First-principles data

| crystal | method | remark | adsorption energy from the free atom (negative if bound) [eV] |
|---|---|---|---|
| single nitrogen adatom on a bare GaAs(110) surface | HSE06+D3(BJ)//r2SCAN+rVV10 | not checked against measurements; the adatom is metastable, as it's lower once it enters or rearranges the surface | -2.576 |
| a single Ag adatom on Mo(110) under 1.5% of biaxial compression | r2SCAN+rVV10 | this method missed its lab check on metal adatoms | -3.084 |